First-principles data

RPBE on r²SCAN geometries predicts that indium diffusion via vacancies in titanium nitride (Ti₂N) [P4₂/mnm, #136] (on Ti's site, paired with a vacancy of Ti) (remark: not checked against measurements; the host rearranges differently round the pair and the lone vacancy) has an impurity–vacancy binding energy (positive if attractive) of 1.08 eV.

r2SCAN gives zirconium diffusion via vacancies in hafnium boride (HfB₂) [P6/mmm, #191] (on Hf's site, paired with a vacancy of Hf) (remark: not checked against measurements; may not be converged with the cell's size) an impurity–vacancy binding energy (positive if attractive) of 0.00 eV.